With r2SCAN+rVV10, we obtain for C16H16N2O4S [P21] an effective mass of electrons of 6.00 m_0.